Computed values

amorphous InGaZnO4 with a low mass density of 5.53 g cm⁻³, Ga atom (neighbours O at 1.84, 1.87, 1.88 and 1.90 Å; nearest metal Zn at 3.21 Å; 4.65 Å from the defect) at an O vacancy (charge +1; the missing O was bonded to 1 In, 1 Ga and 1 Zn; nearest metals Ga at 1.9 Å, In at 2.1 Å, Zn at 2.7 Å, Zn at 2.8 Å and Zn at 3.4 Å) by HSE06 on r2SCAN geometries (remark: a learned potential made the glass; it may ionize in a larger cell; this form is never the stable one in HSE06) → l = 0 component of the spin population in the atom's PAW augmentation sphere 0.004 electrons, p-projected spin density integrated over the atomic PAW sphere 0.003 electrons, atomic d spin population ρ_d within the PAW radius 0.001 electrons